r2SCAN run on B2NbO6Tl (Pna21, orthorhombic) finished: formation energy per atom = -2.48 eV atom⁻¹
HSE06 run on O4TeZn (P2/c, monoclinic) finished: theoretical VBM–CBM gap = 2.73 eV